Simulation summary

PBE run on SiO2 (C2), at 5 GPa finished: longest center-to-vertex distance in the O coordination polyhedron = 1.643 Å, volume change = -9.928 %
PBEsol run on BaSrRu2O6 (Imm2), -1.5% uniaxial strain along [010] finished: longest center-to-vertex distance in the O coordination polyhedron = 1.997 Å, average Poisson strain = 0.418 %
PBEsol run on HfO6Pb2Ti (Pmm2, no. 25), under biaxial strain of -1% in the (001) plane finished: longest center-to-vertex distance in the O coordination polyhedron = 2.316 Å, strain perpendicular to the (001) plane = 1.645 %
PBEsol run on PbCdS2O6 (Pm), +1.5% biaxial strain in the (001) plane finished: longest center-to-vertex distance in the O coordination polyhedron = 1.557 Å, strain perpendicular to the (001) plane = -1.064 %
r2SCAN run on Ba3ZrTi2O9 (Pmm2), -1% uniaxial strain along [001] finished: longest center-to-vertex distance in the O coordination polyhedron = 2.144 Å, average Poisson strain = 0.215 %
PBEsol run on olivine-type CdLiO4P finished: longest center-to-vertex distance in the O coordination polyhedron = 1.570 Å
PBEsol run on Ge3O8Si (P2/m, no. 10), under biaxial strain of +2.4% in the (010) plane finished: longest center-to-vertex distance in the O coordination polyhedron = 1.991 Å, strain perpendicular to the (010) plane = -1.323 %
r2SCAN run on beta-O7Si2Y2 (C2/m, no. 12), +1% strain applied along the [001] axis finished: longest center-to-vertex distance in the O coordination polyhedron = 1.636 Å, average Poisson strain = -0.331 %
r2SCAN run on Pb2ZrSnO6 (Amm2), at 3 GPa finished: longest center-to-vertex distance in the O coordination polyhedron = 2.151 Å, volume change = -2.026 %
PBEsol run on Ce3O8Zr (C2/m, no. 12), under biaxial strain of -1.5% in the (100) plane finished: longest center-to-vertex distance in the O coordination polyhedron = 2.752 Å, strain perpendicular to the (100) plane = 1.777 %
LDA run on MgO3Zn2 (Cm, no. 8), under biaxial strain of +0.8% in the (001) plane finished: longest center-to-vertex distance in the O coordination polyhedron = 1.972 Å, strain perpendicular to the (001) plane = -0.904 %
PBE run on MoO12W3 (Pmmm, no. 47), +1% strain applied along the [100] axis finished: longest center-to-vertex distance in the O coordination polyhedron = 1.931 Å, average Poisson strain = -0.067 %